* (1 0 0) tetragonal HfGeO4 surface (I41/amd): DFT (r2SCAN) specific surface energy 1.03 J m-2